First-principles data

Cs4LiPu3O12 (I4/m) / r2SCAN+U / O 2p orbital occupancy per atom 4.6 / O 2p-band center vs. VBM (occupied states) -2.29 eV
KTl2IrBr8 (P2/m) / r2SCAN+rVV10 / D(E_F) 0.51 per eV per atom
CoPuF6 (R-3) / r2SCAN+U / convex hull distance ΔE_hull 59 meV atom⁻¹ / mass density 5.65 g/cm3 / E_form (SOC) -3.294 eV atom⁻¹
K8CaPo6 (I-42m) / r2SCAN+rVV10 / bandgap calculated with spin–orbit coupling (SOC) 0.00 eV
Li2Pb2CuB4O10 (C2/c) / r2SCAN+U / μ_0M_s 0.051 T
Ca5La (P-62m) / r²SCAN / nearest-neighbour spacing d(Ca–Ca) 3.83 Å / Ca–La nearest-neighbor distance 3.89 Å
Fe2AlB2 (Cmmm) / r²SCAN / D(E_F) 0.13 per eV per atom
V2RhPd8 (C2/m) / r²SCAN / ρλ product along the least favorable axis 19.9 ×10⁻¹⁶ Ω m² / current spin polarisation P -16 %
Ta2WAu (Cmmm) / r²SCAN / plasma frequency ω_p 5.44 eV / r.m.s. Fermi speed 6.30 ×10⁵ m/s / electrical resistivity times electron MFP 11.6 ×10⁻¹⁶ Ω m² / minimum plasma energy ħω_p 3.90 eV / largest principal plasma frequency 6.17 eV / figure of merit ρλ along the optimal transport axis 9.46 ×10⁻¹⁶ Ω m²
C10H8AgClN2 (C2/c) / HSE / calculated electronic band gap 2.68 eV
Na8TiAs4 (Fd-3m) / r²SCAN / formation energy -0.69 eV atom⁻¹
Ti4InSbN2 (P-6m2) / r²SCAN / free-carrier plasma energy without interband screening 3.68 eV / lowest unscreened intraband plasma energy over electric-field directions 2.28 eV / lowest bulk plasmon energy 14.96 eV / plasmonic figure of merit −ε′/ε″ at 633 nm 0.07 / solar absorptance α_s (opaque) 42 % / luminous transmittance of a 10 nm thick film 23 %